Computed values

Isopropoxodimethylaluminium adsorbed on a full inhibitor layer of acetic acid (bound by AcOH → C2H3O2* + ½ H2; 7.6 per nm²), less one molecule per cell, on Ru(0001) (clean surface) (A = 1.57 nm² per cell) was studied in r2SCAN+rVV10 (remark: the inhibitors move aside, over an unknown barrier), where its shortest distance from the molecule's C to the surface's Ru equals 2.41 Å, its shortest distance from the molecule's Al to an inhibitor's O equals 1.78 Å, its height of the precursor's Al above the undisturbed layer's top heavy atom equals -0.2 Å and its net Bader charge of the adsorbed molecule equals 0.35 e.